Calculated properties

According to r²SCAN+rVV10//rev-vdW-DF2, the reaction Si3H8* → SiH3SiHSiH3* + H* on Si-terminated PtSi(011) (axes b < a < c) precovered with 5.1 F per nm² (1.58 nm² cell) (remark: the same calculation in rev-vdW-DF2 missed its lab check on clean surfaces' barriers; it binds differently on the clean surface) has an energy of the transition state less that on the clean surface, both relative to the gas of 0.21 eV.
According to r²SCAN+rVV10, a single Ag atom adsorbed on the Cu(110) surface at a biaxial tensile strain of 1.5% (remark: this method missed its lab check on metal adatoms) has an adsorption energy from the free atom (negative if bound) of -3.124 eV.
At the r²SCAN+rVV10 level, polar orthorhombic HfO$_{2}$ (space group 29) with cation-site Sc at 12.5% and compensating O vacancies on 3.12% of the O sublattice ((001) film at -2% biaxial strain, one quasi-random Hf28Sc4O62 cell, uniform polarization reversal with oxygen crossing the cation planes, through Pbcm) (remark: not checked against measurements; includes an atom's hop to another site) shows a switching barrier of 152.8 meV per formula unit, an energy of the reversed state relative to the start, with the dopants left in place of 6.9 meV per formula unit and a spontaneous polarization (half the charge switched along c) of 71.4 μC/cm².
At the DFT-HSE06 level, the $\mathrm{Li_{Al}}$-$\mathrm{S_{N}}$ associate in AlN (charge +1, spin 1, about Cs symmetry, nucleus: Al with 4 N at 1.88 to 1.90 Å, 4.62 Å from the atom with the most spin, mean of 2 alike) (remark: the isotropic part lacks core polarization) shows an isotropic ²⁷Al hyperfine coupling a of 1.40 MHz and an axial ²⁷Al hyperfine coupling b (A∥ = a + 2b) of 0.48 MHz.
According to LAK on r²SCAN geometries, an O atom (bonded to 2 Ga at 1.77 to 1.78 Å) in amorphous indium-gallium oxide (1:2 In:Ga) (defect-free, quenched sample 6) (remark: such values missed their lab check; a learned potential made the glass) has a quadrupole coupling C_Q of ¹⁷O of -6.27 MHz.
At the r²SCAN+rVV10//rev-vdW-DF2 level, the reaction Ru(tmm)(CO)3* → Ru(tmm)(CO)2* + CO* on Ru(0001) precovered with 7.5 CO per nm² (1.59 nm² cell, tmm: trimethylenemethane) (remark: the same calculation in rev-vdW-DF2 missed its lab check on clean surfaces' barriers; an earlier saddle may be higher) shows an activation barrier from the adsorbed reactant of 0.12 eV and an energy of the transition state relative to the gas-phase reactant of -3.09 eV.
According to DFT-r2SCAN, an O atom (bonded to 2 In and 2 Zn; 2.85 Å from the defect) at an O vacancy holding two H (charge +2; as one H on metal and a hydroxyl; the missing O was bonded to 2 In and 2 Zn; nearest metals In at 1.9 Å, Zn at 2.1 Å, Zn at 2.2 Å, In at 2.6 Å and Zn at 3.7 Å) in amorphous In-Ga-Zn oxide (In:Ga:Zn = 5:1:3) (remark: such values missed their lab check; a learned potential made the glass) has a quadrupole coupling C_Q of ¹⁷O of 3.95 MHz and a field-gradient asymmetry η of 0.71.
At the binary-encounter-Bethe (BEB) theory on G0W0 levels//ωB97X-D3(BJ) level, gaseous PMe2(SiMe3) (name: dimethyl(trimethylsilyl)phosphine) (remark: not checked against measurements) shows a total electron-impact ionization cross section at 70 eV of 24.1 Å², a total electron-impact ionization cross section at 100 eV of 22.8 Å², a total electron-impact ionization cross section at 200 eV of 17.4 Å², a total electron-impact ionization cross section at 500 eV of 9.90 Å² and a total electron-impact ionization cross section at 1000 eV of 5.92 Å².
At the DFT-r2SCAN level, interstitial Fe in zinc-blende ZnSe (F-43m) (charge +1, 3 unpaired electrons) shows a distance from Fe to Zn (the 3 nearest Zn) of 2.60 Å, a stretching force constant between Fe and Zn (the 3 nearest Zn) of 2.3 eV/Å², a distance from Fe to Zn (the 4th nearest Zn) of 2.65 Å, a stretching force constant between Fe and Zn (the 4th nearest Zn) of 2.2 eV/Å², a distance from Fe to Se (the 3 nearest Se) of 2.75 Å and a stretching force constant between Fe and Se (the 3 nearest Se) of 0.7 eV/Å².
At the r²SCAN+rVV10 level, monoclinic (P21/c) HfO2 with Ho on 6.25% of the cation sites and compensating vacancies on 1.56% of the O sites (stress-free, one quasi-random Hf30Ho2O63 cell) (remark: not checked against measurements) shows a Hill bulk modulus of 198 GPa and a Hill shear modulus of 98 GPa.
At the r²SCAN with a full core hole level, an O atom (neighbours In at 2.09 Å (which has 5 O), In at 2.13 Å (6 O), In at 2.27 Å (6 O), Zn at 2.30 Å (5 O)) in amorphous In-Zn oxide (In:Zn = 1:2) (defect-free, quenched sample 2, 1 eV broadening, energy scale calibrated to ZnO's measured peak) (remark: not checked against measurements; a learned potential made the glass) shows a peak cross-section of the O K-edge absorption (1st of 3 peaks) of 1.16 Mb, a peak cross-section of the O K-edge absorption (2nd of 3 peaks) of 0.67 Mb and a peak cross-section of the O K-edge absorption (3rd of 3 peaks) of 0.61 Mb.
At the G0W0@ωB97X-D3(BJ)//ωB97X-D3(BJ) level, gaseous Y(OH) (name: hydroxoyttrium) (remark: not checked against measurements) shows a binding energy of occupied level 1 (counted from the highest, with levels of like energy grouped) of 6.0 eV, a binding energy of occupied level 2 (counted from the highest, with levels of like energy grouped) of 12.0 eV, a binding energy of occupied level 3 (counted from the highest, with levels of like energy grouped) of 16.4 eV, a binding energy of occupied level 4 (counted from the highest, with levels of like energy grouped) of 29.3 eV and a binding energy of occupied level 5 (counted from the highest, with levels of like energy grouped) of 33.9 eV.